Simulation summary

Formula & Space group & lab value & Theory & Modulus of elasticity in shear [GPa] & Young's modulus E [GPa] & Transverse contraction ratio & Mass per unit volume [g cm⁻³] & Hydrostatic bulk modulus [GPa] & A^U \\
\hline
ThNa$_{2}$As$_{2}$ & P-3m1 & - & r²SCAN+rVV10 & 30.3 & 75.2 & 0.24 & 5.45 & 47.6 & 0.21 \\
anti-B-sesquioxide-type magnesium nitride & - & Mg3N2 (Ia-3): density 2.712 g/cm³ (298 K) & r2SCAN meta-GGA & 76.9 & 191 & 0.24 & 2.91 & 121 & 1.4 \\